At the r2SCAN+rVV10 level, initially bare diamond(100), with symmetric dimers (2×1), after adsorbing 4.0 HF per nm² (1.01 nm² surface cell) (remark: r2SCAN+rVV10's magnetism here may be an artefact) shows an initial mean Bader charge of surface C later bonded to 1 added F of -0.04 e, a ⟨q_Bader⟩ after modification, surface C coordinated by 1 added F of 0.60 e, an average backbond length to C before the modification for surface C bound to 1 of the added F (intact backbonds only) of 1.470 Å and a mean d(C–C) of intact back bonds, post-modification, surface C with 1 added F of 1.556 Å.

At the r2SCAN+rVV10 level, an originally bare rutile-type SnO2(110) slab with 7.0 O nm⁻² removed and 2 F added in place of each (1.29 nm² surface cell) (remark: a rebuilt layer, which a real surface needn't reach; sensitive to the slab's thickness) shows a Bader charge before modification (mean), lifted surface Sn bonded to 6 added F of 2.57 e and a mean Bader charge after the modification, lifted surface Sn bonded to 6 F of the added atoms of 2.79 e.

According to r2SCAN+rVV10, the surface formed by adsorbing 3.5 S per nm² on clean NiSi(010) (Miller indices in the Pnma cell whose shortest axis is b) (1.13 nm² surface cell) (remark: a rebuilt layer, which a real surface needn't reach; the starting surface has a lower form) has an initial mean Bader charge of surface Ni later bonded to 1 added S of -0.41 e, a ⟨q_Bader⟩ after modification, surface Ni coordinated by 1 added S of -0.39 e, a dbb(Ni–Si), mean over intact back bonds, before modification, surface Ni bonded to 1 added S of 2.285 Å and a mean Ni–Si back-bond length after modification, intact back bonds of surface Ni bonded to 1 added S of 2.253 Å.

At the r2SCAN+rVV10 level, Si(110), H-capped at every top Si atom, with I in place of 4.8 H per nm² (1.25 nm² surface cell) shows an initial mean Bader charge of surface Si later bonded to 1 added I of 0.67 e, a ⟨q_Bader⟩ after modification, surface Si coordinated by 1 added I of 0.30 e, an average backbond length to Si before the modification for surface Si bound to 1 of the added I (intact backbonds only) of 2.346 Å and a mean d(Si–Si) of intact back bonds, post-modification, surface Si with 1 added I of 2.335 Å.